DFT results

monoclinic zirconia, V(O)-Ge(Zr) complex, charge -1, spin 1/2, on the O site with 3 Zr at a mean 2.09 Å, about C1 symmetry, nucleus: Zr with 6 O at 2.04 to 2.28 Å, 2.89 Å from the atom with the most spin
functional: DFT-HSE06
remark: the isotropic part is numerically unsure by about 3 MHz; the isotropic part lacks core polarization
isotropic ⁹¹Zr HFCC: -22.9 MHz